DFT results

TaNbCN in P3m1, (11-20) surface, 6.0 Å film by DFT (LDA) (remark: doubtful: it includes the strain energy of another functional's geometry) → surface energy 3.55 J/m^2
ordered Ba0.5Sr0.5 in Cmmm, (010) surface, 6.7 Å film by revPBE+D3(BJ) (remark: doubtful: it includes the strain energy of another functional's geometry) → surface energy 0.45 J/m^2
gamma-Y2Si2O7, (010) surface, 10.8 Å film by DFT (LDA) (remark: doubtful: it includes the strain energy of another functional's geometry) → surface energy 1.28 J/m^2
HfZr2NbN4 in P-6m2, (11-20) surface, 6.2 Å film by DFT-PBE (remark: doubtful: it includes the strain energy of another functional's geometry) → surface energy 2.51 J/m^2
CaCu2ZrSn2 in R3m, (11-20) surface, 6.7 Å film by MACE-MPA-0 (machine-learned potential) → surface energy 1.06 J/m^2
Fe in Fm-3m, (111) surface, 7.9 Å film by DFT-PBEsol (remark: doubtful) → surface energy 2.92 J/m^2; vs experiment: Fe (phase not stated): mean surface energy = 2.1 J/m² (generally measured just below melting point)
monoclinic GaAlO3 in C2/m, (001) surface, 11.1 Å film by SevenNet-0 (machine-learned potential) → surface energy 1.08 J/m^2
ordered MgS0.5Te0.5 in P3m1, (11-20) surface, 4.3 Å film by DFT (LDA) (remark: doubtful: it includes the strain energy of another functional's geometry) → surface energy 0.44 J/m^2
Fe3PtNi2 in Cmmm, (100) surface, 3.7 Å film by DFT-PBE → surface energy 2.18 J/m^2
ordered NbAs1.5P0.5 in C2/m, (100) surface, 9.2 Å film by DFT-PBE → surface energy 0.93 J/m^2
WAlN2 in P3m1, (11-20) surface, 9.0 Å film by vdW-DF-C09 (remark: doubtful: it includes the strain energy of another functional's geometry) → surface energy 1.77 J/m^2
L10 NiCu in P4/mmm, (110) surface, 10.6 Å film by DFT-r2SCAN (remark: doubtful: it includes the strain energy of another functional's geometry) → surface energy 2.16 J/m^2
TiMo in Cmmm, (010) surface, 9.2 Å film by DFT (LDA) (remark: doubtful: it includes the strain energy of another functional's geometry) → surface energy 2.46 J/m^2
TlIn in R-3m, (11-20) surface, 5.2 Å film by PET-OMat-S (machine-learned potential) → surface energy 0.34 J/m^2
Li2MgZrO4 in I-4m2, (100) surface, 4.2 Å film by rigid-ion Morse (force field) → surface energy 1.32 J/m^2
ScCuTe2 in P3m1, (11-20) surface, 6.4 Å film by RPBE (remark: doubtful: it includes the strain energy of another functional's geometry) → surface energy 0.34 J/m^2
ordered TaAs0.5P0.5 in Imm2, (010) surface, 3.4 Å film by DFT (LDA) (remark: doubtful: it includes the strain energy of another functional's geometry) → surface energy 2.25 J/m^2
Na3SbS4 in I-43m, (001) surface, 14.2 Å film by DFT (LDA) (remark: doubtful: it includes the strain energy of another functional's geometry) → surface energy 0.42 J/m^2
YRh2Ge2 in I4/mmm, (100) surface, 6.1 Å film by DFT-PBEsol → surface energy 1.85 J/m^2
Hf4AgIn in C2/m, (100) surface, 11.6 Å film by PET-OMAD-S (machine-learned potential) → surface energy 2.43 J/m^2
Ag in C2/m, (100) surface, 5.9 Å film by DFT-PBE → surface energy 0.90 J/m^2; vs experiment: Ag (Fm-3m): mean surface energy = 1.14 J/m² (crystal-vapour)
MnP-type IrSi in Pnma, (100) surface, 8.4 Å film by DFT-PBE → surface energy 2.48 J/m^2
Ta2O5 in Cmmm, (110) surface, 7.4 Å film by SevenNet-l3i5+D3(BJ) (machine-learned potential) → surface energy 0.80 J/m^2
Ta2NbN3 in P-62m, (10-10) surface, 4.5 Å film by optB88-vdW (remark: doubtful: it includes the strain energy of another functional's geometry) → surface energy 3.65 J/m^2